Simulation summary

r2SCAN+rVV10 predicts that a single Pt atom adsorbed at an A-type, square-microfaceted step of Ir(111) (remark: this method missed its lab check on barriers) has a terrace hopping barrier, upper terrace of 0.305 eV, an Ed for hopping along the lower side of the step edge of 0.872 eV, a hopping barrier for interlayer transport down the step, measured from the upper-edge site of 0.386 eV, a Schwoebel barrier for hopping over the step edge (descent saddle less terrace saddle) of -0.122 eV, a downhill exchange barrier at the step, from the upper edge of 0.740 eV and an Ehrlich–Schwoebel barrier for exchange (step-descent saddle energy minus terrace saddle energy) of 0.232 eV.